Computed values

With DFT (r2SCAN), we obtain for the In-Ga-Sn compound In6Ga8Sn (R-3, #148) a ρ × λ (worst axis) of 12.1 ×10⁻¹⁶ Ω m².
Calculations on YAg3Zn (P21/m) with DFT (r2SCAN) yield a ρ × λ (worst axis) of 27.9 ×10⁻¹⁶ Ω m².
Calculations on the Sr-Mg-Ga compound Sr2MgGa (P4/mmm, #123) with DFT (r2SCAN) yield a ρ × λ (worst axis) of 25.5 ×10⁻¹⁶ Ω m².
Calculations on the Ba-Au-In compound Ba5Au2In (I4/mcm, #140) with DFT (r2SCAN) yield a ρ × λ (worst axis) of 55.9 ×10⁻¹⁶ Ω m² and a spin polarisation of the current of -7 %.
Calculations on the Ca-Ni-Ag compound Ca2NiAg (Amm2, #38) with DFT (r2SCAN) yield a ρ × λ (worst axis) of 30.9 ×10⁻¹⁶ Ω m².
With DFT (r2SCAN), we obtain for the Y-Sc-Zr compound Y2Sc6Zr (P6/mmm, #191) a ρ × λ (worst axis) of 50.6 ×10⁻¹⁶ Ω m².
With DFT (r2SCAN), we obtain for the W-Pd-Pt compound WPd4Pt4 (I4/mmm, #139) a ρ × λ (worst axis) of 10.7 ×10⁻¹⁶ Ω m².
With DFT (r2SCAN), we obtain for the Y-Ir-Pt-In compound Y3IrPt2In3 (P-62m, #189) a ρ × λ (worst axis) of 18.9 ×10⁻¹⁶ Ω m².
With DFT (r2SCAN), we obtain for the Ag-Zn-Al compound Ag2Zn2Al3 (P2_1/c, #14) a ρ × λ (worst axis) of 16.9 ×10⁻¹⁶ Ω m².
Calculations on the In-Ga-Sn compound In3Ga4Sn2 (P-1, #2) with DFT (r2SCAN) yield a ρ × λ (worst axis) of 18.8 ×10⁻¹⁶ Ω m².
With r²SCAN+rVV10, we obtain for Ba5AlI5 (C2/m) a ρ × λ (worst axis) of 228 ×10⁻¹⁶ Ω m².
With DFT (r2SCAN), we obtain for Ca2Ru2Ga2C (calcium ruthenium gallium carbide) (C2/m, #12) a ρ × λ (worst axis) of 30.3 ×10⁻¹⁶ Ω m².